Computed values

Crystal & Symmetry & Method & Result \\
\hline
La$_{2}$Zn$_{4}$AlGe$_{3}$ & P$\bar{4}$m2, no. 115 & DFT-r2SCAN & ratio of absorption cross-section to particle volume for a small sphere suspended in water at wavelengths of 400 to 700 nm 12 μm²/μm³; ratio of absorption cross-section to particle volume for a small sphere suspended in water at wavelengths of 700 to 1350 nm 4.6 μm²/μm³ \\
Ag4Zn6F19 & C2 & DFT-r2SCAN & average volume per atom 13.3 Å³ per atom \\
LaPd$_{4}$As$_{2}$ & Cmmm, no. 65 & DFT-r2SCAN & Fermi-level DOS projected onto La 5d orbitals (per eV per La atom) 0.57; Fermi-level DOS projected onto La 4f orbitals (per eV per La atom) 0.061; Fermi-level DOS projected onto Pd 4d orbitals (per eV per Pd atom) 0.27; Fermi-level DOS projected onto As 4s orbitals (per eV per As atom) 0.064; Fermi-level DOS projected onto As 4p orbitals (per eV per As atom) 0.31 \\
RuRhCuGe & F$\bar{4}$3m, no. 216 & DFT-r2SCAN & calculated electronic band gap 0.00 eV \\
NaAu(CN3S2)2·3H2O & P-1 & r2SCAN+rVV10 & bulk modulus B$_{0}$ 19 GPa \\
RhPt$_{5}$Sn$_{2}$ & Pbam, no. 55 & DFT-r2SCAN & intraband plasma frequency 2.32 eV; RMS Fermi velocity 2.49 ×10⁵ m/s; electrical resistivity times electron MFP 24.5 ×10⁻¹⁶ Ω m²; lowest Drude plasma frequency 2.30 eV; ħω_p (max) 2.35 eV; best-axis ρλ 23.6 ×10⁻¹⁶ Ω m² \\
PtTe$_{5}$ & Cmmm, no. 65 & DFT-HSE06 & calculated electronic band gap 0.00 eV \\
CaNi & Pnma, no. 62 & DFT-r2SCAN & average volume per atom 21.9 Å³ per atom \\
HfZrTiNi$_{3}$PdAs$_{4}$ & Pm, no. 6 & DFT-r2SCAN & resistivity–mean free path product along the worst axis 203 ×10⁻¹⁶ Ω m² \\
CaPtAgGa$_{2}$ & P4/nmm, no. 129 & DFT-r2SCAN & density of electronic states at ε$_{F}$ 0.48 per eV per atom \\
ZrGeF$_{6}$ & Fm$\bar{3}$m, no. 225 & r2SCAN shifted to the HSE06 gap & RI (long-wavelength limit) 1.52; high-frequency dielectric constant 2.31; refractive index n (λ = 589 nm) 1.54; Abbe number V$_{d}$ 39; absorption threshold for vertical transitions at α = 1 μm⁻¹ 5.90 eV; calculated onset energy in excess of the band gap E$_{g}$ 0.04 eV \\
Rb2CdAsH & P21/m & DFT-HSE06 & calculated electronic band gap 2.08 eV \\
L12 YbAl$_{3}$ & - & DFT-r2SCAN & CIE L* 83; CIELAB a* 0.00; yellowness (b*) -3; colour coordinate C* (CIELAB) 3 \\
Li$_{3}$TiV$_{3}$O$_{8}$ & C2/m, no. 12 & r2SCAN+U & electron band mass 2.10 mₑ \\
HfTa2NbC4 & P2/m & DFT-r2SCAN & formation enthalpy -0.80 eV per atom \\
CaTi(BO$_{3}$)$_{2}$ & R$\bar{3}$, no. 148 & DFT-r2SCAN & Ca-site V$_{zz}$ -1.40 ×10²¹ V/m²; calcium electric field gradient (EFG) asymmetry parameter 0.00; absolute value of eQV_zz/h at the calcium nucleus 1.38 MHz; highest zero-field quadrupole resonance frequency of the Ca nuclei 0.296 MHz; Ti-site V$_{zz}$ -0.69 ×10²¹ V/m²; titanium electric field gradient (EFG) asymmetry parameter 0.00 \\
RbAuPSeS2 & C2/m & r2SCAN+rVV10 shifted to the HSE06 gap & calculated onset energy in excess of the band gap E$_{g}$ 0.27 eV; absorption threshold for vertical transitions at α = 10 μm⁻¹ 3.43 eV; direct-transition absorption coefficient α(589 nm) 0.00 per μm; ideal solar conversion efficiency of a 0.5 micron thick PV cell without phonon-assisted absorption 9.7 % \\
PtAg$_{8}$Au$_{2}$ & Immm, no. 71 & DFT-r2SCAN & density of electronic states at ε$_{F}$ 0.28 per eV per atom \\
K$_{2}$CAsPO$_{7}$ & P2$_{1}$/m, no. 11 & r2SCAN shifted to the HSE06 gap & real part of the refractive index at 589 nm with the electric field 24° off the a axis 1.58; refractive index at 589 nm at 31° to the c axis 1.63; index of refraction along b at a wavelength of 589 nm 1.64 \\
Ca$_{2}$Ir$_{3}$CuGe$_{4}$ & P$\bar{4}$m2, no. 115 & DFT-r2SCAN & ratio of absorption cross-section to particle volume for a small sphere suspended in water at wavelengths of 400 to 700 nm 27 μm²/μm³; ratio of absorption cross-section to particle volume for a small sphere suspended in water at wavelengths of 700 to 1350 nm 4.0 μm²/μm³ \\
Ta$_{6}$Cr$_{5}$Ru & Immm, no. 71 & DFT-r2SCAN & μ$_{0M}$ 0.21 T; spin polarization P at the Fermi energy -61 % \\
BaNpCl$_{6}$ & R$\bar{3}$, no. 148 & r2SCAN+U & convex hull distance ΔE$_{hull}$ 2 meV atom⁻¹; crystal density 3.64 g/cm^3 \\
C$_{14}$H$_{14}$N$_{4}$S$_{2}$ & P2$_{1}$/c, no. 14 & r2SCAN+rVV10 & formation enthalpy -0.01 eV per atom \\
triclinic C₁₃H₁₃AgN₂O₂S & P-1 & r2SCAN+rVV10 & mean atoms-in-molecules (AIM) basin volume for Ag 22.9 Å³; mean atoms-in-molecules (AIM) basin volume for C 10.2 Å³; mean atoms-in-molecules (AIM) basin volume for O 18.1 Å³; mean atoms-in-molecules (AIM) basin volume for N 13.0 Å³; mean atoms-in-molecules (AIM) basin volume for H 6.5 Å³; mean atoms-in-molecules (AIM) basin volume for S 5.6 Å³ \\